crystal & case & functional & remark & core-level Zr 3d5/2 binding energy (from the vacuum level of the adsorbate-free surface, calibrated to one measured line) [eV] \\
\hline
hydroxylated monoclinic ZrO2(-111), with 4.5 bridging OH per nm² & surface Zr atom (bonded to 6 O, and to Br of the adsorbate; 1.7 Å below the adsorbate-free surface's top heavy atom) beside reacted HBr (split into Br (on Zr) and H (on O)), coverage 0.75 per nm² & r²SCAN ΔSCF on r²SCAN+rVV10 geometries & its lab check passed, but had no case like this; its calibration, in a metal, may not carry over; other products may be lower; less sure for a transition metal in a compound & 186.20 \\